* (101) surface of α-cristobalite SiO2 with 4.9 Q³ silanols/nm², band of the Mo-Cl stretch of Cl bonded to Mo (mixed with the Mo-S stretch of SH bonded to Mo; one mode per cell) at the reacting site after the step O-MoOCl3* + H2S → O-MoOCl2(SH)* + HCl (earlier: MoOCl4 binds at O-H and loses Cl as HCl), supercell cross-section 1.6 nm²: rev-vdW-DF2 (remark: such values missed their lab check in r2SCAN+rVV10; the product may have lower forms; less sure, as it couples to atoms that were held) harmonic frequency 361 cm^-1